Calculated properties

* low quartz (silicon dioxide), Au<sub>i</sub>, charge +2, spin 1/2, about C2 symmetry, nucleus: Au with 2 O at 2.04 Å, part of the defect and with the most spin: DD-PBE0 on HSE06 geometries (remark: transition-metal guests' couplings missed their lab check; the orbital term is left out, and may be large) isotropic hyperfine parameter a for ¹⁹⁷Au 338 MHz, ¹⁹⁷Au hyperfine anisotropy parameter (A<sub>∥</sub> − a<sub>iso</sub>)/2 26.9 MHz
* diamond cubic elemental silicon [No. 227], Au<sub>Si</sub>-C<sub>Si</sub> complex, charge -1, spin 1, about C3v symmetry, nucleus: Au with 1 C at 2.26 Å and 3 Si at 2.46 to 2.47 Å, part of the defect and with the most spin: DD-PBE0 on HSE06 geometries (remark: transition-metal guests' couplings missed their lab check; the orbital term is left out, and may be large) isotropic hyperfine parameter a for ¹⁹⁷Au -28.7 MHz, ¹⁹⁷Au hyperfine anisotropy parameter (A<sub>∥</sub> − a<sub>iso</sub>)/2 -7.14 MHz